{"compound": "trigonal VSe2", "space_group": "P-3m1, no. 164", "system": "+2.25% biaxial strain in the (0001) plane", "method": "PBE+D3(BJ)", "strain normal to the (0001) plane [%]": -2.112}
{"compound": "tetragonal ThSb2", "space_group": "P4/nmm, no. 129", "method": "LDA", "density of states within about 0.2 eV of the Fermi level [states/eV per atom]": 0.390}
{"compound": "PtNi3Ge2Si2", "space_group": "Pm", "system": "+0.5% biaxial strain in the (100) plane", "method": "PET-OMat-S (machine-learned potential)", "volume [Å³/atom]": 14}
{"compound": "trigonal MoW3S2Se6", "space_group": "P3m1, no. 156", "method": "GFN1-xTB (tight binding)", "volume [Å³/atom]": 18}
{"compound": "monoclinic CrMo2NbN4", "space_group": "P2/m, no. 10", "system": "+0.75% uniaxial strain along [100]", "method": "PET-OMat-S (machine-learned potential)", "volume [Å³/atom]": 10}
{"compound": "Ba2LaTaO6", "space_group": "R-3", "system": "+2% biaxial strain in the (0001) plane, other dimensions held", "method": "PBEsol", "mean distance to the nearest neighbour [Å]": 2.209, "shortest distance from Ba to its first shell of neighbours [Å]": 2.768, "longest distance from Ba to its first shell of neighbours [Å]": 3.203}
{"compound": "tetragonal V2LaLiO7", "space_group": "I-4m2, no. 119", "method": "PBE0", "theoretical band gap [eV]": 2.3}
{"compound": "Li2TaNbO6", "space_group": "R-3", "system": "+0.8% uniaxial strain along [1-100]", "method": "HSE06@PBE", "theoretical smallest direct gap [eV]": 4.820}
{"compound": "monoclinic Al2NiRu", "space_group": "P2_1, no. 4", "method": "SevenNet-l3i5 (machine-learned potential)", "formation energy [eV/atom]": -0.6}
{"compound": "M-type TaLuO4", "method": "PBEsol", "remark": "without LO-TO splitting", "highest zone-center phonon frequency [cm-1]": 810}
{"compound": "monoclinic LuYSi2O7", "space_group": "C2, no. 5", "system": "+1% uniaxial strain along [001]", "method": "PBEsol", "mean electron effective mass [m_e]": 0.48}
{"compound": "LiScZn4Ge4", "space_group": "P4mm", "method": "PBEsol", "formation energy [eV/atom]": -0.1}